{"formula": "TiS", "sg": "P-6m2, #187", "xc": "DFT (r2SCAN)", "bulk modulus [GPa]": 149}
{"formula": "Au₂InSn", "sg": "Pmmn, #59", "xc": "DFT (r2SCAN)", "bulk modulus [GPa]": 88}